[r2SCAN] Nb2SnW3 in Cmmm, no. 65: mass per unit volume = 13.74 g cm⁻³, mean nearest-neighbor separation = 2.799 Å, lattice constant a = 4.485 Å, lattice parameter b = 13.61 Å, c-axis lattice parameter = 3.389 Å, mean bond length between the Nb site and its 14 nearest neighbours = 3.006 Å
[HSE06] HgSe7Zn6 in R3m, no. 160: mass per unit volume = 5.661 g cm⁻³, mean nearest-neighbor separation = 2.478 Å, lattice constant a = 4.073 Å, c-axis lattice parameter = 70.16 Å, mean bond length between the Hg site and its 4 nearest neighbours = 2.620 Å
[PBEsol] Fe17La2 in R-3m, no. 166: mass per unit volume = 8.308 g cm⁻³, mean nearest-neighbor separation = 2.443 Å, lattice constant a = 8.355 Å, c-axis lattice parameter = 12.17 Å, mean bond length between the La site and its 19 nearest neighbours = 3.097 Å
[r2SCAN] Co6NiPd in Pm, no. 6, Pm ordering, 56% unlike pairs: mass per unit volume = 9.549 g cm⁻³, mean nearest-neighbor separation = 2.448 Å, lattice constant a = 5.062 Å, lattice parameter b = 8.192 Å, c-axis lattice parameter = 6.648 Å, ∠(a, c) of the conventional cell = 101.0 °
[r2SCAN] LiPRu2 in Cmcm, no. 63: mass per unit volume = 7.761 g cm⁻³, mean nearest-neighbor separation = 2.331 Å, lattice constant a = 3.049 Å, lattice parameter b = 10.41 Å, c-axis lattice parameter = 6.474 Å, mean bond length between the Li site and its 13 nearest neighbours = 2.765 Å
[PBEsol] Cr4Se8Zr in P-3m1, no. 164: mass per unit volume = 6.123 g cm⁻³, mean nearest-neighbor separation = 2.512 Å, lattice constant a = 7.093 Å, c-axis lattice parameter = 5.795 Å, mean bond length between the Zr site and its 8 nearest neighbours = 2.729 Å
[PBEsol] LaNa2SbSe4 in P2/m, no. 10: mass per unit volume = 4.867 g cm⁻³, mean nearest-neighbor separation = 2.930 Å, lattice constant a = 7.298 Å, lattice parameter b = 4.216 Å, c-axis lattice parameter = 7.321 Å, ∠(a, c) of the conventional cell = 109.5 °
[r2SCAN] C3MoNbSi in P3m1, no. 156, P3m1 ordering, 21% unlike pairs: mass per unit volume = 5.616 g cm⁻³, mean nearest-neighbor separation = 1.969 Å, lattice constant a = 3.236 Å, c-axis lattice parameter = 33.00 Å
[PBEsol] CrFe3Te4 in P-43m, -3% biaxial strain in the (001) plane: mass per unit volume = 6.975 g cm⁻³, mean nearest-neighbor separation = 2.476 Å, minimum distance from Te to its nearest neighbors = 2.456 Å, maximum first-shell Te–neighbour separation r_max = 2.568 Å, strain along the (001) plane normal = 2.446 %
[r2SCAN] Cu3Sn in I4/mmm, no. 139: mass per unit volume = 9.175 g cm⁻³, mean nearest-neighbor separation = 2.698 Å, lattice constant a = 3.847 Å, c-axis lattice parameter = 7.568 Å, mean bond length between the Sn site and its 8 nearest neighbours = 2.698 Å; vs measured: Cu3Sn (orthorhombic Cu3Ti type, Pmmn): density = 8.9 g/cm³
[HSE06] Br2Cl4HfNa2 in C2/m, no. 12: mass per unit volume = 3.035 g cm⁻³, mean nearest-neighbor separation = 2.581 Å, lattice constant a = 13.30 Å, lattice parameter b = 6.927 Å, c-axis lattice parameter = 6.466 Å, ∠(a, c) of the conventional cell = 104.9 °
[PBEsol] Ni7Ti2 in Fmmm, no. 69: mass per unit volume = 8.138 g cm⁻³, mean nearest-neighbor separation = 2.328 Å, lattice constant a = 4.423 Å, lattice parameter b = 8.077 Å, c-axis lattice parameter = 11.57 Å, average distance from the Ni site to the atoms in its nearest-neighbour shell = 2.518 Å